Computed values

formula & symmetry & system & functional & modulus of rigidity (G) [GPa] & tensile modulus [GPa] \\
\hline
LiScRhSb & F$\bar{4}$3m, No. 216 & - & DFT-PBEsol & 62 & 159 \\
VO(PO$_4$) & Imm2, No. 44 & - & DFT-r2SCAN & 44 & 106 \\
kyawthuite (BiSbO$_4$) & - & - & DFT-r2SCAN & 64 & 159 \\
Na$_4$Pd$_2$O & P4/nmm, No. 129 & - & DFT-r2SCAN & 25 & 66 \\
DyHgGa & P6$_3$mc, No. 186 & - & DFT-PBEsol & 53 & 132 \\
Sc$_2$Ru$_3$In & P$\bar{3}$m1, No. 164 & - & DFT-r2SCAN & 70 & 183 \\
TiPtSb & F$\bar{4}$3m, No. 216 & - & DFT (LDA) & 37 & 102 \\
GdCuO$_2$ & R$\bar{3}$m, No. 166 & - & r2SCAN+U & 32 & 89 \\
M′-SmTaO$_4$ & - & - & DFT-r2SCAN & 75 & 195 \\
Sr$_{17}$LaCoTi$_6$Ge$_2$O$_{36}$ & I4mm, No. 107 & - & DFT-r2SCAN & 83 & 208 \\
Ti2V2O9 & C2/c & - & r2SCAN+U & 86 & 219 \\
PtSc6N4 & I4/mmm & - & DFT-r2SCAN & 105 & 261 \\
AgAl(AsO4)F & Pnna & - & r2SCAN+rVV10 & 52 & 133 \\
Y$_7$ZrW$_4$N$_{16}$ & R$\bar{3}$m, No. 166 & - & DFT-r2SCAN & 91 & 236 \\
LiLa2VO6 & C2 & - & DFT-r2SCAN & 40 & 106 \\
Li$_6$CaBiSb$_2$ & Immm, No. 71 & no spin & DFT-r2SCAN & 20.8 & 50.6 \\
CoFeO$_3$ & Pnma, No. 62 & - & r2SCAN+U & 107 & 277 \\
Y4CoGa3W4O24 & P1 & - & r2SCAN+rVV10 & 100 & 256 \\
Ta$_3$V$_3$C & Fd$\bar{3}$m, No. 227 & - & DFT-PBEsol & 99 & 260 \\
La$_2$SbO & P4/nmm, No. 129 & - & r2SCAN+rVV10 & 37 & 96 \\
HgGa$_2$Si$_4$Se$_2$ & P6$_3$/mmc, No. 194 & - & r2SCAN+rVV10 & 23 & 57 \\
Y$_2$HfN$_3$ & Immm, No. 71 & - & DFT-r2SCAN & 152 & 364 \\
MnFe & P4/mmm, No. 123 & - & DFT-r2SCAN & 66 & 169 \\
Al$_9$Sb$_7$Te$_3$ & Imm2, No. 44 & - & r2SCAN+rVV10 & 23 & 58 \\